At the r²SCAN+rVV10 level, ZnGeAs2(100) (I-42d) with a LaSF(001) (P4/nmm) overlayer shows a W_sep of 0.807 J/m², a minimum interfacial distance of 2.44 Å and an interface dipole of 0.0342 eV.
According to r²SCAN+rVV10, Ag2ZnSiS4(010) (Pc) with a NbP(103) (I41md) overlayer (remark: this method failed a lab check: work of separation) has a W_sep of 0.799 J/m².
According to r²SCAN+rVV10 with HSE06 band edges, monolayer PdS2 on Bi(0001) (remark: this method failed a lab check: a barrier's change between two contacts, against spectra) has an electron injection barrier of 0.412 eV and a hole injection barrier of 1.83 eV.
At the r²SCAN level, θ-TaN (P-6m2) shows a magnetic moment per atom of 0.00 Bohr magnetons per atom.
According to r²SCAN+rVV10, WTe2(001) (Pmn21) with a BaAg2(011) (Imma) overlayer has a W_sep of 0.841 J/m², a minimum interfacial distance of 3.29 Å and a ΔΦ (BaAg2 relative to WTe2) of -2.34 eV.
According to r²SCAN+rVV10 with HSE06 band edges, a V2Se9(110) (C2/c)/InGaN2(100) (Pmc21) [wurtzite (11-20)] stack has a VBO (V2Se9 − InGaN2) of 0.409 eV and a CBO (V2Se9 − InGaN2) of 0.349 eV.
According to r²SCAN, ScAlSi (Cmcm) has a shear modulus of 73 GPa and an E of 177 GPa.
At the HSE06+SOC level, AlGaAs (18.75% Al)/GaAsP (18.75% P) on a (001) GaAs substrate shows a CBO (GaAs0.8125P0.1875 − Al0.1875Ga0.8125As) of -0.0243 eV, a VBO (Al0.1875Ga0.8125As − GaAs0.8125P0.1875) of -0.0503 eV, a theoretical Eg(Al0.1875Ga0.8125As) of 1.53 eV and a theoretical Eg(GaAs0.8125P0.1875) of 1.46 eV.
According to r²SCAN+rVV10, Cu2ZnSnS4(100) (I-4) with a FeP2(101) (Pnnm) overlayer has a W_sep of 1.69 J/m², a minimum interfacial distance of 2.10 Å and an interface dipole of 0.170 eV.
According to r²SCAN+rVV10, ScF3(110) (Pm-3m) with a Ta2Se3(10-1) (P21/m) overlayer has a minimum interfacial distance of 2.25 Å and an interface dipole of -1.73 eV.
At the r²SCAN+rVV10 with HSE06 band edges level, CoSi2(111) (Fm-3m) deposited on BiVO4(110) (C2/c) (remark: this method failed a lab check: a barrier's change between two metals on one substrate) shows an electron injection barrier of 0.789 eV and a hole injection barrier of 2.35 eV.
At the r²SCAN+rVV10 level, CuSbS2(001) (Pnma) with an Ag(100) (Fm-3m) overlayer (remark: this method failed a lab check: work of separation) shows a W_sep of 1.00 J/m².
At the r²SCAN+rVV10 level, a PdTe2 contact to MoS2 monolayer shows an unrelaxed W_sep of 0.289 J/m², an interfacial separation d_int of 3.41 Å, a contact work function of 4.80 eV and a vacuum level (VL) shift due to the added sheet of 0.0966 eV.
According to r²SCAN+rVV10 with HSE06 band edges, ZrIr3(100) (Pm-3m) deposited on InN(10-10) (P63mc) (remark: this method failed a lab check: a barrier's change between two metals on one substrate) has an electron injection barrier of -0.669 eV and a hole injection barrier of 1.35 eV.
At the r²SCAN+rVV10 level, MoS2(0001) (R3m) with a NbAs2(20-1) (C2/m) overlayer, coincidence cell 2 (remark: this method failed a lab check: work of separation) shows a W_sep of 0.391 J/m².
According to r²SCAN+rVV10, MgMoO4(110) (C2/m) with an AlInP2(100) (P-4m2) [zincblende (110)] overlayer has a W_sep of 0.718 J/m², a minimum interfacial distance of 1.79 Å and an interface dipole of 1.72 eV.
At the r²SCAN+rVV10 level, MoSe2(0001) (P63/mmc) with a MoSi2(101) (I4/mmm) overlayer, coincidence cell 2 shows a minimum interfacial distance of 2.49 Å and an interface dipole of 0.388 eV.
According to a dielectric-dependent hybrid+SOC, BaZr0.5Ti0.5O3/BaZrO3 on a (001) La0.5Bi0.5LuO3 substrate (remark: this method failed a lab check: barrier for electrons) has a CBO (BaZrO3 − BaZr0.5Ti0.5O3) of 0.881 eV.
At the r²SCAN+rVV10 level, Cu3PSe4(010) (Pmn21) with a PtSe2(0001) (P-3m1) overlayer (remark: this method failed a lab check: work of separation) shows a W_sep of 0.451 J/m².
At the r²SCAN with HSE06 band edges level, Li on BeTe(001) (remark: this method failed a lab check: a barrier's change between two contacts on one III–V crystal; this method failed a lab check: a barrier's change between two nitrides or other such compounds on Si or Ge) shows an electron injection barrier of 0.480 eV and a hole injection barrier of 1.93 eV.
At the r²SCAN+rVV10 with HSE06 band edges level, C2/m NbTe2(20-1) on C2/c Ta2O5(100) (remark: this method failed a lab check: a barrier's change between two metals on one substrate) shows an electron injection barrier of 1.07 eV and a hole injection barrier of 3.62 eV.
According to r²SCAN+rVV10, KNdTe2(0001) (R-3m) with a CoPt(101) (P4/mmm) overlayer has a minimum interfacial distance of 3.34 Å and an interface dipole of 2.74 eV.
At the r²SCAN+rVV10 level, LaPd3(110) (Pm-3m) with a Sn(100) (I41/amd) overlayer shows a W_sep of 2.56 J/m², a minimum interfacial distance of 2.64 Å and a ΔΦ (Sn relative to LaPd3) of -0.119 eV.
At the r²SCAN+rVV10 with HSE06 band edges level, Fd-3m Si(110) on P3121 GeO2(10-10) shows a VBO (Si − GeO2) of 3.58 eV and a CBO (Si − GeO2) of -0.732 eV.